Calculated properties

Formula, Symmetry, Functional, Remark, Result
Au₂Sn₃Pb, P4₂/mcm, PET-OMat-S (machine-learned potential), -, shear modulus (Hill average) 4.15 GPa; Young's modulus (Hill average) 12.14 GPa; highest zone-centre vibration of the computed cell 134.7 cm⁻¹; energy relative to the Pn-3m order -10.89 meV/atom; Poisson's ratio (Hill average) 0.462; longitudinal speed of sound in a polycrystal 2.458 km/s
Nb5MoSi2, P-4m2, PET-OMat-S (machine-learned potential), -, shear modulus (Hill average) 75.02 GPa; Young's modulus (Hill average) 197.4 GPa; elastic constant C11 278.5 GPa; elastic constant C12 131.5 GPa; elastic constant C13 120.3 GPa; elastic constant C33 305.0 GPa
Ti₆NiAs₂, P6̄2m, SevenNet-l3i5 (machine-learned potential), -, shear modulus (Hill average) 36.47 GPa; Young's modulus (Hill average) 99.12 GPa; elastic constant C11 150.5 GPa; elastic constant C12 99.73 GPa; elastic constant C13 98.61 GPa; elastic constant C33 158.1 GPa
Ti₅Co₄Ag, P4/mmm, SevenNet-0 (machine-learned potential), -, shear modulus (Hill average) 24.40 GPa; Young's modulus (Hill average) 69.32 GPa; elastic constant C11 159.8 GPa; elastic constant C12 135.3 GPa; elastic constant C13 137.5 GPa; elastic constant C33 171.6 GPa
CaCd, Pnma, MACE-MPA-0 (machine-learned potential), -, shear modulus (Hill average) 12.87 GPa; Young's modulus (Hill average) 33.39 GPa; Poisson's ratio (Hill average) 0.298; longitudinal speed of sound in a polycrystal 3.256 km/s; transverse speed of sound in a polycrystal 1.748 km/s; elastic Debye temperature 186.9 K
Lu₅IrIn₄, P4/mmm, PET-OMat-S (machine-learned potential), -, shear modulus (Hill average) 30.42 GPa; Young's modulus (Hill average) 79.22 GPa; elastic constant C11 90.71 GPa; elastic constant C12 61.61 GPa; elastic constant C13 52.31 GPa; elastic constant C33 88.21 GPa
ZrAuAl, Pnma, PET-MAD-S 1.6 (machine-learned potential), -, shear modulus (Hill average) 59.96 GPa; Young's modulus (Hill average) 156.1 GPa; Poisson's ratio (Hill average) 0.302; longitudinal speed of sound in a polycrystal 4.711 km/s; transverse speed of sound in a polycrystal 2.510 km/s; elastic Debye temperature 316.6 K
InSbSe2, C2/m, PET-MAD-S 1.6 (machine-learned potential), -, shear modulus (Hill average) 11.13 GPa; Young's modulus (Hill average) 29.82 GPa; highest zone-centre vibration of the computed cell 212.4 cm⁻¹; Poisson's ratio (Hill average) 0.340; longitudinal speed of sound in a polycrystal 2.920 km/s; transverse speed of sound in a polycrystal 1.438 km/s
RbAgF₆, R3̄, PBEsol, -, shear modulus (Hill average) 7.02 GPa; Young's modulus (Hill average) 18.26 GPa; elastic constant C11 27.34 GPa; elastic constant C12 9.78 GPa; elastic constant C13 6.71 GPa; elastic constant C33 36.85 GPa
Ta₃Ag, Pm3̄n, PET-MAD-S 1.6 (machine-learned potential), -, shear modulus (Hill average) 50.30 GPa; Young's modulus (Hill average) 137.6 GPa; elastic constant C11 302.6 GPa; elastic constant C12 109.9 GPa; elastic constant C44 31.53 GPa; Poisson's ratio (Hill average) 0.368
AuCoS₂, P2/c, r²SCAN, -, shear modulus (Hill average) 50.48 GPa; Young's modulus (Hill average) 132.3 GPa; Poisson's ratio (Hill average) 0.311; longitudinal speed of sound in a polycrystal 4.791 km/s; transverse speed of sound in a polycrystal 2.511 km/s
Ta2P3, C2/m, PET-OMat-S (machine-learned potential), -, shear modulus (Hill average) 64.50 GPa; Young's modulus (Hill average) 163.3 GPa; Poisson's ratio (Hill average) 0.266; longitudinal speed of sound in a polycrystal 4.867 km/s; transverse speed of sound in a polycrystal 2.747 km/s; elastic Debye temperature 349.3 K
CsBe₄As₃, P4/mmm, SevenNet-0 (machine-learned potential), -, shear modulus (Hill average) 19.21 GPa; Young's modulus (Hill average) 49.87 GPa; elastic constant C11 84.24 GPa; elastic constant C12 27.37 GPa; elastic constant C13 28.20 GPa; elastic constant C33 47.71 GPa
La4PTe2Se, P2/m, MACE-MPA-0 (machine-learned potential), -, shear modulus (Hill average) 32.19 GPa; Young's modulus (Hill average) 81.47 GPa; Poisson's ratio (Hill average) 0.265; longitudinal speed of sound in a polycrystal 4.042 km/s; transverse speed of sound in a polycrystal 2.284 km/s; elastic Debye temperature 240.8 K
Zr₄AuHgC₂, P6̄m2, PET-OMAD-S (machine-learned potential), -, shear modulus (Hill average) 54.96 GPa; Young's modulus (Hill average) 143.9 GPa; elastic constant C11 209.6 GPa; elastic constant C12 78.12 GPa; elastic constant C13 84.37 GPa; elastic constant C33 215.7 GPa
Ir₃Pd₅, P4/mmm, SevenNet-l3i5 (machine-learned potential), -, shear modulus (Hill average) 68.81 GPa; Young's modulus (Hill average) 186.9 GPa; elastic constant C11 352.4 GPa; elastic constant C12 137.0 GPa; elastic constant C13 180.3 GPa; elastic constant C33 277.3 GPa
Y2Mn3NiSi4, P-4m2, SevenNet-l3i5 (machine-learned potential), -, shear modulus (Hill average) 59.92 GPa; Young's modulus (Hill average) 154.3 GPa; elastic constant C11 193.0 GPa; elastic constant C12 89.60 GPa; elastic constant C13 89.79 GPa; elastic constant C33 168.8 GPa
AgNaIn₂Te₄, I4̄, PET-OMat-S+D3(BJ) (machine-learned potential), -, shear modulus (Hill average) 4.79 GPa; Young's modulus (Hill average) 13.69 GPa; elastic constant C11 37.99 GPa; elastic constant C12 28.06 GPa; elastic constant C13 29.86 GPa; elastic constant C33 34.82 GPa
CdZn₇S₅Se₃, P3m1, SevenNet-0 (machine-learned potential), -, shear modulus (Hill average) 24.56 GPa; Young's modulus (Hill average) 65.20 GPa; elastic constant C11 97.08 GPa; elastic constant C12 49.42 GPa; elastic constant C13 40.57 GPa; elastic constant C33 111.3 GPa
Ag2ZnBr4, Aem2, PET-MAD-S 1.6 (machine-learned potential), -, shear modulus (Hill average) 4.02 GPa; Young's modulus (Hill average) 11.17 GPa; Poisson's ratio (Hill average) 0.387; longitudinal speed of sound in a polycrystal 2.140 km/s; transverse speed of sound in a polycrystal 0.917 km/s; elastic Debye temperature 99.55 K
TiV₂W, Immm, MACE-MPA-0 (machine-learned potential), -, shear modulus (Hill average) 50.13 GPa; Young's modulus (Hill average) 137.3 GPa; Poisson's ratio (Hill average) 0.370; longitudinal speed of sound in a polycrystal 5.115 km/s; transverse speed of sound in a polycrystal 2.324 km/s; elastic Debye temperature 316.8 K
Mg₄Be₃S₆Se, R3m, PET-OMat-S (machine-learned potential), -, shear modulus (Hill average) 25.93 GPa; Young's modulus (Hill average) 68.45 GPa; elastic constant C11 100.2 GPa; elastic constant C12 42.20 GPa; elastic constant C13 37.82 GPa; elastic constant C33 138.0 GPa
Cd3Zn2S3Te2, I-4m2, Stillinger-Weber (force field), -, shear modulus (Hill average) 31.30 GPa; Young's modulus (Hill average) 80.82 GPa; elastic constant C11 109.3 GPa; elastic constant C12 37.64 GPa; elastic constant C13 48.16 GPa; elastic constant C33 94.39 GPa
RuNi₃, Pm3̄m, PET-OMat-S (machine-learned potential), -, shear modulus (Hill average) 86.27 GPa; Young's modulus (Hill average) 227.2 GPa; elastic constant C11 273.1 GPa; elastic constant C12 172.9 GPa; elastic constant C44 124.1 GPa; Poisson's ratio (Hill average) 0.317
Al₄P₂AsSb, P3m1, PET-OMat-S (machine-learned potential), -, shear modulus (Hill average) 35.49 GPa; Young's modulus (Hill average) 90.21 GPa; elastic constant C11 110.5 GPa; elastic constant C12 42.07 GPa; elastic constant C13 36.95 GPa; elastic constant C33 139.7 GPa
Ta₅In₂C₃, R3̄m, PET-OMAD-S (machine-learned potential), -, shear modulus (Hill average) 95.16 GPa; Young's modulus (Hill average) 243.6 GPa; elastic constant C11 297.1 GPa; elastic constant C12 96.49 GPa; elastic constant C13 147.2 GPa; elastic constant C33 291.6 GPa
CrMoN₂, P3̄m1, PET-OMat-S (machine-learned potential), -, shear modulus (Hill average) 184.6 GPa; Young's modulus (Hill average) 451.0 GPa; elastic constant C11 412.4 GPa; elastic constant C12 100.4 GPa; elastic constant C13 222.6 GPa; elastic constant C33 654.7 GPa
HfNb₂Si₂C₅, R3m, PET-OMAD-S (machine-learned potential), -, shear modulus (Hill average) 64.99 GPa; Young's modulus (Hill average) 174.5 GPa; elastic constant C11 301.5 GPa; elastic constant C12 113.0 GPa; elastic constant C13 126.0 GPa; elastic constant C33 332.2 GPa
Mg₃PtAg₂, P4/mmm, SevenNet-0 (machine-learned potential), -, shear modulus (Hill average) 14.44 GPa; Young's modulus (Hill average) 40.68 GPa; elastic constant C11 82.86 GPa; elastic constant C12 78.79 GPa; elastic constant C13 68.24 GPa; elastic constant C33 77.42 GPa
Tl₂GeBr₃Cl₂I, Cm, PET-OMat-S (machine-learned potential), -, shear modulus (Hill average) 3.04 GPa; Young's modulus (Hill average) 8.15 GPa; Poisson's ratio (Hill average) 0.341; longitudinal speed of sound in a polycrystal 1.581 km/s; transverse speed of sound in a polycrystal 0.777 km/s; elastic Debye temperature 80.43 K
Co₂MnAl₄, I4mm, MACE-MPA-0 (machine-learned potential), not the ground state; doubtful: it relaxed to a cell whose proportions differ from the given one's by over 8%, shear modulus (Hill average) 40.27 GPa; Young's modulus (Hill average) 105.8 GPa; Poisson's ratio (Hill average) 0.314; longitudinal speed of sound in a polycrystal 5.434 km/s; transverse speed of sound in a polycrystal 2.831 km/s; elastic Debye temperature 398.5 K
Ga₃Al₂As₂Sb₃, I4̄m2, MACE-MPA-0 (machine-learned potential), -, shear modulus (Hill average) 27.61 GPa; Young's modulus (Hill average) 70.78 GPa; elastic constant C11 96.33 GPa; elastic constant C12 21.98 GPa; elastic constant C13 42.98 GPa; elastic constant C33 77.56 GPa